Computed values

O vacancy close to the o-HfO2(100)/a-SiO2 heterointerface, in orthorhombic HfO2, 0.3 Å from interface 2, at a mixed 2Hf/1Si coordinated site; DFT-HSE06 (remark: one site in one model); total spin magnetic moment (q = -2) 0.00 μB; min. Si-Hf distance across vacancy (charge state -2) 2.67 angstrom
V_O + F near the HfO2/Si(001) interface, 1.1 Å into amorphous HfO2 from interface 1, the upper Si(001) face against HfO2; DFT-HSE06 (remark: one site in one model); total spin magnetic moment (q = 0) 1 μB; nearest-neighbor distance of the F atom, to Hf, charge state 0 2.105 angstrom; IAO charge of the F atom, charge state 0 -0.52 e; largest atomic Hirshfeld spin population, on Si, charge state 0 0.49 μB
O vacancy near the SiO2 interface on the polar faces of 4H-SiC (model 3), d = 2.7 Å into a-SiO2 from interface 1, 4H-SiC(0001) Si face / a-SiO2, 2 Si nearest neighbors; DFT-HSE06 (remark: one site in one model); total spin magnetic moment (q = +2) 0.00 μB; shortest Si-Si distance across the vacancy in charge state +2 4.46 angstrom
interstitial Cl inside the layer in free-standing monolayer ZrNCl (β); DFT-HSE06 (remark: the same atoms are lower as another defect; such sites, shapes and spins missed their lab check); net spin polarization N_↑ − N_↓ in the +2 charge state 1 μB; net spin polarization N_↑ − N_↓ in the +1 charge state 0.0 μB; net spin polarization N_↑ − N_↓ in the 0 charge state 1 μB; net spin polarization N_↑ − N_↓ in the -1 charge state 0.0 μB
dangling bond on a Ge atom back-bonded to three Ge atoms, with F added, near the interface between GeO2 and Ge(001), Ge side of interface 2, d = 1.4 Å; DFT-HSE06 (remark: one site in one model); total spin magnetic moment (q = 0) 0.00 μB; nearest-neighbor distance of the F atom, to Ge, charge state 0 1.753 angstrom; IAO charge of the F atom, charge state 0 -0.51 e
V_O near the interfaces of SiO2 on polar-terminated Al0.25Ga0.75N, amorphous SiO2 on Al0.25Ga0.75N(0001) (metal polarity), interface 1, 2.6 Å into the SiO2, Si coordination 2; DFT-HSE06 (remark: one site in one model); total spin magnetic moment (q = +1) 1 μB; shortest Si-Si distance across the vacancy in charge state +1 2.73 angstrom; largest atomic Hirshfeld spin population, on Si, charge state +1 0.30 μB
Mg substituting for S in free-standing monolayer 2H-WS2; DFT-HSE06 (remark: such sites, shapes and spins missed their lab check); net spin polarization N_↑ − N_↓ in the 0 charge state 2 μB; minimum Mg–W distance for defect charge 0 2.80 angstrom; Bader partial charge on the Mg atom, cell charge 0 1.52 e; net spin polarization N_↑ − N_↓ in the -1 charge state 1 μB; minimum Mg–W distance for defect charge -1 2.71 angstrom; Bader partial charge on the Mg atom, cell charge -1 1.50 e
O vacancy next to 2 substitutional N on 2 neighboring O sites, near the interface of amorphous La2O3 on amorphous SiO2, 1.8 Å deep in a-La2O3, measured from interface 1; DFT-HSE06 (remark: one site in one model; involves a charge at which two N have bonded as N2 or its anion; the defect moves or rebonds away from this site); total spin magnetic moment (q = +2) 0.00 μB